DFT results

HSE06 run on Si vacancy with added H near the interface of nitrided SiO2 on 4H-SiC(11-20), Δz = 2.2 Å into 4H-SiC from interface 1 (remark: one site in one model; not checked against measurements) finished: binding energy (positive if bound) relative to a free H atom (charge -2 before and after) = 4.40 eV